Computed values

1T-VSe2, scandium at the vanadium position, 1/9 substitution by r2SCAN+D3(BJ) → substitution energy -1.71 eV
Ca1 Zn11 in I41/amd, tetragonal, gallium at the zinc position (site 3 of 3), 1/22 substitution by r2SCAN+D3(BJ) (remark: doubtful: it includes the strain energy of another functional's geometry) → substitution energy 0.15 eV
body-centered tetragonal Pa, substitutional zirconium atom, 1/32 substitution by r2SCAN → substitution energy 0.29 eV
Hf1 Pd3 Se1 Te7 in P3m1, trigonal, sulfur at the tellurium position (site 2 of 7), 1/21 substitution by rVV10 → substitution energy 0.06 eV